formula  symmetry  system  method  remark  result
Be2Zn4Se2Te3S  Cm  -  PET-OMat-S (machine-learned potential)  -  volume 23.6 Å³/atom
NbVAu2  P4/mmm  +0.75% biaxial strain in the (110) plane  HSE06  without LO-TO splitting  highest zone-center phonon 204 cm-1
monoclinic AlInCaCl2F4  C2  -  r2SCAN  -  formation energy -2.97 eV/atom
monoclinic Zn2Ge2Bi3As  C2  -  HSE06  -  shear modulus (Hill average) 26.03 GPa; Young's modulus (Hill average) 66.06 GPa; Poisson's ratio (Hill average) 0.269; longitudinal speed of sound in a polycrystal 3.444 km/s; transverse speed of sound in a polycrystal 1.936 km/s; elastic Debye temperature 208.2 K
LuCoIrGe2  I-4m2  -  vdW-DF2  -  lowest optical phonon at the zone centre (negative if imaginary) 73.50 cm⁻¹
tetragonal Hf-Ag-Ga compound Hf4AgGa  I422  -  PBEsol  -  density of states within about 0.2 eV of the Fermi level 1.048 states/eV per atom; shear modulus (Hill average) 36.06 GPa; Young's modulus (Hill average) 98.74 GPa; elastic constant C11 169.9 GPa; elastic constant C12 96.90 GPa; elastic constant C13 106.9 GPa
tetragonal gold gallium telluride (AuGaTe2)  I-42d  -  BLYP+D4  -  formation energy -0.16 eV/atom
hexagonal V-Cu compound VCu2  P6/mmm  -  LDA  -  formation energy 0.05 eV/atom